First-principles data

compound  case  theory  remark  switching barrier [meV per formula unit]
wurtzite-structure GaN containing 8.33 at.% magnesium and 8.33 at.% silicon relative to total cations  film orientation (0001), -2% biaxial strain, single quasi-random Ga40Mg4Si4N48 supercell, lowest unconstrained path located for switching 48 formula units  r2SCAN meta-GGA  not checked against measurements  107.8
Hf0.5Zr0.5O2:(Y,H) in the polar Pca2₁ phase, 6.25% cation-site Y and 3.12% anion-site H  unstressed, a single quasi-random Hf15Zr15Y2O62H2 supercell, uniform P reversal in which polar and spacer layers trade places  r2SCAN meta-GGA  not checked against measurements; another path to the same state is lower  77.7